{"compound": "TiGe", "space_group": "P213", "system": "with the lattice vectors of CrGe", "method": "HSE06", "density of states N(E) averaged over approximately EF ± 0.2 eV [states/eV per atom]": 0.563}
{"compound": "LaIr2Ga2", "space_group": "I4/mmm", "method": "HISS+SOC", "density of states N(E) averaged over approximately EF ± 0.2 eV [states/eV per atom]": 0.355}
{"compound": "Hf2Zr2N3", "space_group": "I4/mmm", "method": "PBEsol", "density of states N(E) averaged over approximately EF ± 0.2 eV [states/eV per atom]": 0.457, "Voigt–Reuss–Hill shear modulus [GPa]": 109.7, "modulus of elasticity (Hill average) [GPa]": 283.7, "elastic constant C11 [GPa]": 376.3, "elastic constant C12 [GPa]": 209.6, "elastic constant C13 [GPa]": 120.5}
{"compound": "ordered Ta0.5Nb0.5Ru3", "space_group": "P4/mmm", "method": "AM05", "volume [Å³/atom]": 14.2}
{"compound": "CdZn3Hg2S5Se", "space_group": "Cm", "method": "TM", "calculated band gap Eg [eV]": 0.59}
{"compound": "LaInSe2", "space_group": "R3m", "method": "HISS", "calculated band gap Eg [eV]": 1.87}
{"compound": "Pt3AuAl8", "space_group": "Pm-3m", "method": "OFR2", "volume [Å³/atom]": 17.2}
{"compound": "Pb2Sn4Te3Se3", "space_group": "C2/m", "method": "MS-PBEl", "remark": "doubtful: it includes the strain energy of another functional's geometry", "E_form [eV/atom]": -0.33}